DFT results

At the r2SCAN+U level, Y4V3SiO16 [P-4m2] shows a ΔHf of -3.19 eV/atom. At the r2SCANh level, Mg3CdS4 [P-43m, No. 215] shows a ΔHf of -1.47 eV/atom. At the DFT (r2SCAN) level, Sr2HfTiO6 [P2_1/c, No. 14] shows a ΔHf of -3.56 eV/atom. At the r2SCAN+U level, PtTi16V7O40 [P-1, No. 2] shows a ΔHf of -2.96 eV/atom. At the DFT (r2SCAN) level, NiIrP [P4/nmm] shows a ΔHf of -0.49 eV/atom. At the DFT (r2SCAN) level, RhIr3Si2 [P21/m] shows a ΔHf of -0.56 eV/atom. At the DFT (r2SCAN) level, BaCa2H6 [P-62m] shows a ΔHf of -0.61 eV/atom. At the DFT (r2SCAN) level, CaCoN [P4_2/mmc, No. 131] shows a ΔHf of -0.71 eV/atom.